Calculated properties

HSE06@PBE run on Ge3Si (C2/m), +0.8% biaxial strain in the (100) plane ({111} of the parent cubic lattice) finished: calculated largest Eg near the Fermi energy = 0.738 eV, calculated energy gap between occupied and unoccupied states = 0.738 eV
GGA-PBE run on FeNiB2 (I-4m2), (100) surface plane, t_film = 5.9 Å finished: net magnetic moment μ = 0.3 μB/atom
HSE06@PBE run on wurtzite aluminum arsenide (P63mc), (11-20) surface plane, t_film = 6.0 Å finished: electron affinity = 4.2 eV [observed: AlAs (F-43m): electron affinity = 3.5 eV (300 K)]
r²SCAN run on TaNb2N3, (10-10)-oriented film, film thickness ca. 7 Å, Miller–Bravais indices {11-20} in the hexagonal parent, C substitution at the outermost N positions finished: DOS near EF (about ±0.2 eV) = 0.534 states/eV per atom
GGA-PBE run on CoFe (Cmmm), (010) surface plane, t_film = 6.1 Å finished: mean nearest-neighbour distance = 2.417 Å, extent of the slab's atomic coordinates along the surface normal = 4.082 Å, minimum atomic pair distance r_min = 2.384 Å
GGA-PBEsol run on Hf2CoCuGe2 (R3m), (11-20) surface plane, t_film = 6.2 Å finished: WF = 4.3 eV
GGA-PBEsol run on L10 NiFe, (110) surface plane, t_film = 7.0 Å (remark: doubtful) finished: spin polarization ratio near the Fermi energy = -64.95 %
r²SCAN run on SnGeO4 (Cmmm) finished: G_Hill = 118.0 GPa, Hill-averaged Young's modulus = 302.3 GPa
GGA-PBEsol run on P, sheet finished: electron affinity = 4.3 eV
GGA-PBE run on HfZr3Au6In6 (Fmm2), neutral In vacancy (V_In) (next to 6 Au, 1 Hf, 2 In and 3 Zr), 32-atom host supercell, chemical potentials taken from the elemental phases finished: defect formation energy = 1.5 eV
GGA-PBEsol run on In2Al2As2PSb (Amm2) (remark: doubtful: the gap is so narrow that the bands may be inverted) finished: average electron effective mass = 0.05 m₀
GGA-PBE run on BaGe3 (P63/mmc), (10-11) surface plane, t_film = 7.7 Å (remark: doubtful) finished: DOS near EF (about ±0.2 eV) = 0.306 states/eV per atom
GGA-PBEsol run on tungsten diselenide (WSe2), neutral Se-on-W antisite (Se_W) in a sheet, calculated in a cell of 36 atoms finished: thickness t measured between outermost atomic centres = 3.451 Å, avg. 1NN radial relaxation around the defect (+ outward, − inward) = 0.113 Å, maximum host-atom displacement Δr_max = 0.197 Å
GGA-PBEsol run on RhCo (R-3m) finished: atomic volume = 12 Å^3/atom
GGA-PBE run on TaGa3, (100)-oriented film, ≈10 Å thick, Ga → Al substitution at the outermost Ga sites finished: WF = 4.6 eV
GGA-PBE run on Sn2CSi (P3m1), N incorporated on the C sublattice (N_C), 11.1% N doping finished: DOS near EF (about ±0.4 eV) = 0.215 states/eV per atom
r²SCAN+D3(BJ) run on strontium subnitride (Sr2N) (R-3m), (11-20) surface plane, t_film = 3.8 Å finished: WF = 1.8 eV
PET-OMat-S (machine-learned potential) run on BaSn3 (P63/mmc), neutral N in an interstitial position (N_i), Sn-rich environment, 24 atoms per supercell finished: defect formation energy = 1.0 eV
PET-OMat-S (machine-learned potential) run on Fe3Co2Ni (P4/mmm) finished: B0 = 164 GPa
HSE run on CdZn5S6 (P3m1), In incorporated on the Zn sublattice (In_Zn) (site 3 of 5), 1/15 substitution (remark: doubtful) finished: total magnetization of the cell = 0.500 μB, largest local magnetic moment (spin contribution) = 0.179 μB
rev-vdW-DF2 run on Ge2SeTe (P21/m), two-dimensional crystal, 1L finished: electron affinity = 3.9 eV
GGA-PBEsol run on InAlN2, (11-20) film, about 8 Å thick (on the ordered crystal's own axes), with Y for the outermost In finished: electron affinity = 2.2 eV
PET-MAD-S 1.6 (machine-learned potential) run on brookite titanium dioxide, (010) surface plane, t_film = 13.8 Å finished: surface energy = 1.2 J/m2 [observed: TiO2 (brookite, Pbca): mean surface energy = 1 J/m² (calorimetry)]
PET-OMat-S (machine-learned potential) run on δ-MoN (P63mc), V substituting for Mo (site 2 of 2), 1 in 16 finished: ΔE_sub = -1.3 eV
GGA-PBE run on CoPtNi2Si4 (P21/m), (100) surface, 7.7 Å film finished: DOS near EF (about ±0.2 eV) = 0.468 states/eV per atom
MS2 run on Ga6P5As (P3m1), neutral P vacancy (V_P) (site 2 of 5), 36-atom host supercell, chemical potentials taken from the elemental phases (remark: doubtful: it includes the strain energy of another functional's geometry) finished: defect formation energy = 3.4 eV
GGA-PBE run on sphalerite zinc selenide, (110) surface plane, t_film = 12.2 Å finished: ionisation energy = 5.7 eV [observed: ionisation energy = 6.82 eV ((110) face, photothreshold)]
WC run on Cu2TlS2 (I4/mmm), (101) surface plane, t_film = 7.1 Å (remark: doubtful: it includes the strain energy of another functional's geometry) finished: surface energy = 0.4 J/m2
GGA-PBEsol run on Sc2AlN3 (C2/m) finished: lattice parameter along the a axis = 15.94 Å, unit cell dimension b = 3.071 Å, lattice constant c = 5.348 Å
GGA-PBE run on InGaAlP3 (C2221), (110) surface plane, t_film = 15.9 Å (remark: doubtful: it includes the strain energy of another functional's geometry) finished: surface energy = 1.3 J/m2
PBE+D4 run on Ga2TeSe (P3m1), two-dimensional crystal, 4-layer-thick film finished: ionisation energy = 4.7 eV
DFT-LDA run on ZrPtSi (F-43m) finished: calculated direct band gap = 1.842 eV